## W2TaVC2 (Cm, no. 8)
PBEsol results
mean distance d_avg of the 3 nearest atoms from the W site: 2.108 angstrom